Computed values

Q: What does PBEsol give for IrCu (No. 123)?
A: The average volume per atom is 13 Å^3/atom.

Task: estimate the LDA result for MgAg2Al (No. 225).
Answer: theoretical energy gap 0.0 eV

Task: estimate the PBEsol result for TiAs (titanium arsenide) (No. 194) (lattice parameters set to TiS values).
Answer: mean NN distance 2.450 Å and mean bond length between the As site and its 6 nearest neighbours 2.450 Å

Q: What does rSCAN give for cubic aluminum phosphide (under 8 GPa pressure)?
A: The CBM effective mass is 0.31 m0.

Task: estimate the RPBE result for zinc blende cadmium telluride (No. 216).
Answer: CBM effective mass 0.07 m0
As measured, it has an electron mass of 0.1 m_e (298 K).

Task: estimate the PBEsol result for TiWN (No. 156).
Answer: lowest zone-center optical phonon frequency (negative if imaginary) 179.8 1/cm

Q: What does PBEsol+D3(BJ) give for alpha′-Ag3In (No. 221) (-0.5% equibiaxial strain in (001)) (remark: doubtful)?
A: The near-Fermi-level density of states (DOS, window half-width ≈ 0.2 eV) is 0.278 states/eV per atom.

Task: estimate the PBE+D3(BJ) result for MgLi2O2 (No. 164).
Answer: stiffness matrix element C13 54.15 GPa, stiffness matrix element C33 219.1 GPa, stiffness matrix element C44 102.8 GPa, ν_VRH 0.187, polycrystalline longitudinal sound velocity 9.272 km s⁻¹ and S-wave velocity of the polycrystalline material 5.753 km s⁻¹

Task: estimate the SevenNet-0 (machine-learned potential) result for IrCuAl (P3m1) (remark: without LO-TO splitting).
Answer: highest optical phonon frequency at Γ 381 1/cm

Q: What does PBE+D3(BJ) give for zinc-blende ZnSe (F-43m) (at 1 GPa)?
A: The theoretical E_g (direct) is 1.343 eV.
In the lab, ZnSe (F-43m) shows a band gap of 2.7 eV (p-type).

Task: estimate the r²SCAN result for hexagonal tungsten carbide (No. 187) (uniaxial [0001] strain of +1.2%).
Answer: electron-phonon resistivity at 300 K 13 micro-ohm cm
When unstrained WC (δ-WC, hexagonal, P-6m2) is measured, the resistivity is 20 μΩ cm.

Q: What does r²SCAN give for TaWN2 (Imm2)?
A: The near-Fermi-level density of states (DOS, window half-width ≈ 0.2 eV) is 0.337 states/eV per atom and the Fermi velocity averaged over the Fermi surface is 5.536 10⁵ m/s.